decomposition of surface-bound CH3CH2CO to surface-bound CH3CHCO and hydrogen adatom on Co(0001) by rev-vdW-DF2 -> C-H bond length in the transition state (breaking bond) 1.53 Å, imaginary frequency of the transition state (magnitude, rigid slab) 884 cm^-1, net adsorbate charge at the transition state from Bader analysis -0.68 e, ΔE_ZPE‡ for the forward reaction -0.16 eV
amorphous MoO3 with 4.1 OH per nm² (a model of molybdenum's native oxide), tetrakis(tert-butoxo)hafnium adsorbed, 1.46 nm² cell by r²SCAN+rVV10 (remark: not checked against measurements; one patch of a glass that a learned potential made) -> molecular E_ads, negative for exothermic adsorption -1.41 eV
gas-phase reaction TaBr5 + H2O → TaBr4(OH) + HBr by CCSD(T)//PBE0-D3(BJ) (remark: not checked against measurements; the barrier from the reactants' complex may be much higher) -> H_TS − ΣH(separated reactants) at 298 K, one step 10.8 kJ/mol
In-Ga-O in the amorphous phase (In:Ga at. ratio 1:5), Ga atom (neighbours O at 1.80, 1.83 and 1.85 Å; nearest metal Ga at 2.89 Å; 2.4 Å from the defect) with the most spin in its sphere at an O vacancy holding one H (charge 0; as H on metal; the missing O was bonded to 3 Ga; nearest metals Ga at 1.8 Å, Ga at 1.8 Å, Ga at 2.4 Å, Ga at 3.4 Å and Ga at 3.5 Å) by HSE06 on r²SCAN geometries (remark: not checked against measurements; a learned potential made the glass; this method's Ga and In couplings were 30 to 70% too small in two measured radicals; the isotropic part lacks core polarization; this form is never the stable one in HSE06) -> A_iso(⁶⁹Ga) 1079 MHz, smallest-magnitude ⁶⁹Ga A-tensor principal value 1013 MHz, intermediate-magnitude principal component of the gallium-69 hyperfine interaction 1015 MHz, ⁶⁹Ga hyperfine principal value (largest in magnitude) 1210 MHz
polar orthorhombic (Pca21) Hf0.5Zr0.5O2 with Ti on 6.25% of the cation sites, no applied stress, Hf15Zr15Ti2O64 quasirandom supercell (one configuration), homogeneous reversal via polar-spacer layer interchange by HSE06 on r²SCAN+rVV10 geometries (remark: another path to the same state is lower) -> computed bandgap energy (at the transition state) 5.1 eV
polar orthorhombic (Pca21) ZrO2 with Cr on 12.5% of the cation sites and compensating vacancies on 3.12% of the O sites, stress-free, one quasi-random Zr28Cr4O62 cell, single domain, axis 1 the long one and 3 along the polarization as counted from fluorite by DFT (PBEsol) (remark: not checked against measurements) -> elastic stiffness coefficient c44 (Voigt notation) 68 GPa, elastic stiffness coefficient c55 (Voigt notation) 63 GPa, elastic stiffness coefficient c66 (Voigt notation) 91 GPa
amorphous In2O3, O atom (bonded to 4 In; 3.58 Å from the defect) at an O vacancy holding one H (charge +1; as H on metal; the missing O was bonded to 3 In; nearest metals In at 1.9 Å, In at 2.0 Å, In at 2.9 Å, In at 3.6 Å and In at 3.7 Å) by DFT (r2SCAN) (remark: not checked against measurements; a learned potential made the glass; without the cell's charged background, about 0.2 eV higher per unit of positive charge; with the core hole its sign may differ) -> O 1s binding energy shift without final-state effects, relative to the O average in the defect-free film -0.07 eV, O 1s binding energy shift without final-state effects, relative to the same atom in the absence of the defect -0.01 eV
OH-terminated α-Al2O3(0001) with a bridging-OH coverage of 15.3 per nm², reaction O-H* + O-SiH2I* → (O)2SiH2* + HI (later ligand exchange; following O-H* + SiH2I2 → O-SiH2I* + HI; the grafted Si is bonded to one O of the surface), A = 1.37 nm² per surface cell by r²SCAN+rVV10 (remark: this method missed its lab check on barriers; a lower path may exist; the products lie above the transition state; the saddle covers only part of the step) -> ΔE‡ 0.67 eV